Calculated properties

Compound & Space group & Case & Functional & Remark & Result \\
\hline
C$_{3}$Cu$_{2}$S$_{3}$ & P$\bar{1}$, triclinic & - & LDA & doubtful: it includes the strain energy of another functional's geometry & ΔH$_{f}$ 0.0 eV atom⁻¹ \\
Se$_{2}$Ta & R$\bar{3}$m, rhombohedral & two-dimensional (2D) nanosheet, 2L & r²SCAN+D3(BJ) & - & electronic density of states near the Fermi level (within about 0.2 eV) 0.557 states/eV per atom \\
C$_{2}$TaTi$_{3}$ & P6$_{3}$/mmc, hexagonal & N$_{\mathrm{C}}$ defect, 1 in every 16 substituted & HSE & - & electronic density of states near the Fermi level (within about 0.4 eV) 0.457 states/eV per atom \\
Co$_{2}$La$_{3}$N$_{3}$Si$_{2}$ & I4/mmm, tetragonal & (100) facet, 3.8 Å thick & r²SCAN & - & surface energy γ 1.4 J/m2 \\
PdSeY$_{2}$ & R$\bar{3}$m, rhombohedral & (11$\bar{2}$0) facet, 7.9 Å thick & GGA-PBEsol & - & E$_{vac}$ − E$_{F}$ 3.3 eV \\
MgPb$_{2}$SSe$_{2}$ & Imm2, orthorhombic & - & GGA-PBEsol & - & cell volume per atom 25 Å³ per atom \\
Ag$_{2}$Au$_{4}$Ca & I4/mmm, tetragonal & (101) facet, 4.3 Å thick & LDA & doubtful: it includes the strain energy of another functional's geometry & surface energy γ 1.4 J/m2 \\
Co$_{2}$MoPt & - & (100)-oriented film, t ≈ 7 Å, outermost Co atoms replaced with Ir & PBEsol+DMFT & - & calculated band gap E$_{g}$ 0.0 eV \\